DFT results

We ran transition-state theory on optB88-vdW//r2SCAN+rVV10 on the reaction O-H* + MoO2Cl2 → O-MoO2Cl* + HCl at a full inhibitor layer of (3-aminopropyl)triethoxysilane (bound by APTES + H* → SiC7H18NO2* + C2H6O; 1.4 per nm²) on amorphous SiO₂ with 4.1 OH per 100 Å² of surface (at a gas pressure of 10 Pa, in a 1.45 nm² simulation cell) (remark: not checked against measurements; an unconfirmed saddle; one patch of a glass that a learned potential made; the slab has a lower form; with estimated vibrations) and found that its Arrhenius activation energy of the reaction from the adsorbed state at 400 °C is 1.18 eV, its common logarithm of the forward reaction rate coefficient (per second, from the adsorbed state) at 400 °C is 4.4, its common logarithm of the rate coefficient for the reverse process (per second) at 400 °C is 11.9 and its log10 of the reactive sticking coefficient at 400 °C is -7.0.